When orthorhombic Ir2CoY2 (Immm) is calculated with DFT (r2SCAN), the nearest neighbours (Co–Ir) is 2.52 Å and the nearest neighbours (Y–Ir) is 2.93 Å.
When Hf7SiO16 (P-1) is calculated with DFT (r2SCAN), the nearest neighbours (Si–O) is 1.73 Å and the nearest neighbours (Hf–O) is 1.98 Å.
We ran r2SCAN+rVV10 on triclinic SnAg2BaTe3S (P1) and found that its nearest neighbours (Sn–S) is 2.42 Å, its nearest neighbours (Ag–S) is 2.51 Å, its nearest neighbours (Ag–Te) is 2.74 Å, its nearest neighbours (Sn–Te) is 2.75 Å and its nearest neighbours (Ba–S) is 3.28 Å.
When monoclinic ZrPm2Cs2Se6 (C2/m) is calculated with r2SCAN+rVV10, the nearest neighbours (Zr–Se) is 2.73 Å, the nearest neighbours (Pm–Se) is 2.92 Å and the nearest neighbours (Cs–Se) is 3.55 Å.
We ran r2SCAN+rVV10 on monoclinic C17H17NO3 (P2_1/m) and found that its nearest neighbours (C–H) is 1.08 Å, its nearest neighbours (O–N) is 1.23 Å, its nearest neighbours (C–O) is 1.36 Å and its nearest neighbours (C–C) is 1.38 Å.
When cubic Al2Y6CN (Fm-3m) is calculated with DFT (r2SCAN), the nearest neighbours (Y–N) is 2.41 Å, the nearest neighbours (Y–C) is 2.42 Å and the nearest neighbours (Y–Al) is 3.41 Å.
When monoclinic Zn2Ag (Cm) is calculated with DFT (r2SCAN), the nearest neighbours (Ag–Zn) is 2.69 Å and the nearest neighbours (Zn–Zn) is 2.72 Å.
When monoclinic Al2Cu4Y3 (C2/m) is calculated with DFT (r2SCAN), the nearest neighbours (Cu–Al) is 2.49 Å and the nearest neighbours (Y–Cu) is 2.81 Å.
We ran r2SCAN+U on orthorhombic ErCu3O8Se2Cl (Pmmn) and found that its nearest neighbours (Se–O) is 1.71 Å, its nearest neighbours (Cu–O) is 1.89 Å, its nearest neighbours (Er–O) is 2.26 Å and its nearest neighbours (Cu–Cl) is 2.99 Å.
We ran DFT (r2SCAN) on LaPd2SbAs (P4/nmm) and found that its nearest neighbours (Pd–As) is 2.53 Å, its nearest neighbours (Pd–Sb) is 2.63 Å and its nearest neighbours (La–As) is 3.32 Å.
We ran r2SCAN+rVV10 on Ca4Sb2S (I4/mmm) and found that its nearest neighbours (Ca–S) is 2.56 Å and its nearest neighbours (Ca–Sb) is 3.09 Å.
When monoclinic Al2Au8Ge (C2/m) is calculated with DFT (r2SCAN), the nearest neighbours (Au–Al) is 2.63 Å and the nearest neighbours (Au–Ge) is 2.70 Å.